First-principles data

* Ti(OiPr)4 adsorbed on bare Ge(100), with buckled dimers (p(2×2)), coverage 0.39 per nm², intact: r2SCAN+rVV10 shortest bond from adsorbate O to surface Ge 1.96 Å, largest-magnitude change in Ti-O bond length on adsorption (signed) 0.171 Å, largest-magnitude change in C-O bond length on adsorption (signed) 0.061 Å